1. monoclinic ScAlBi₂O₆ [Cm, #8]: DFT-LDA (remark: doubtful: the cell and its end members may not have kept one structure) energy of mixing from ScBiO3 and AlBiO3 in the C2/m structure 18.37 meV/atom
2. monoclinic BaSr₂MgTe₄ [P2/m, #10]: DFT (PBEsol) static permittivity 22.8
3. tetragonal NaZn₂GaO₄ [I-42m, #121], +2% (110) biaxial strain, out-of-plane dimension fixed: DFT (PBEsol) energy relative to the unstrained cell 7.473 meV/atom, mean in-plane stress, positive in tension 4.713 GPa
4. monoclinic Sc₂Nb₂O₇ [C2/m, #12]: HSE06 hybrid DFT volume 13.6 Å³ per atom
5. trigonal La₂Ag₂SiZn [P3m1, #156]: r2SCAN+SOC density of states within about 0.2 eV of the Fermi level 0.822 states/eV per atom
6. tetragonal RbAuS₂ [P4/mbm, #127]: BEEF-vdW (remark: doubtful) hole mass (harmonic mean over directions) 6.171 m_e
7. tetragonal Sb₄AlNAs₄ [I-4, #82]: MACE-MPA-0 (machine-learned potential) (remark: doubtful: it relaxed to a cell whose proportions differ from the given one's by over 8%) lowest optical phonon at the zone centre (negative if imaginary) 20.18 cm⁻¹
8. tetragonal TiSnO₄ [I-4m2, #119], biaxially strained by +4.5% in the (001) plane: DFT (PBEsol) lowest optical phonon at the zone centre (negative if imaginary) -160.1 cm⁻¹
9. orthorhombic WRu₂Cu [Pmmm, #47]: r2SCAN meta-GGA resistivity at 300 K 17.0 μΩ cm
10. Sc2AsO [R-3m]: LAK density of states within about 0.2 eV of the Fermi level 0.418 states/eV per atom, mean Fermi velocity 4.543 10⁵ m/s
11. orthorhombic Ti₃W [Immm, #71]: AM05 density of states within about 0.2 eV of the Fermi level 1.448 states/eV per atom, mean Fermi velocity 2.702 10⁵ m/s
12. VMo2S4 [C2/m]: HSE06 hybrid DFT (remark: not the ground state) density of states within about 0.4 eV of the Fermi level 0.189 states/eV per atom, spin polarisation near the Fermi level 2.01 %, largest spin moment on one atom 2.484 μB
13. cubic Cs₂MgSnCl₆ [Fm-3m, #225]: vdW-DF3-opt2 calculated smallest direct gap 3.367 eV
14. monoclinic CuNiGe₃O₈ [Cm, #8]: DFT (PBEsol) bulk modulus 156 GPa
15. tetragonal VPt [P4/mmm, #123], biaxially strained by +3% in the (100) plane: r2SCAN meta-GGA lowest optical phonon at the zone centre (negative if imaginary) 140.8 cm⁻¹
16. orthorhombic Zn₂Cd₂SSeTe₂ [Fmm2, #42]: MACE-MPA-0 (machine-learned potential) bulk modulus 45 GPa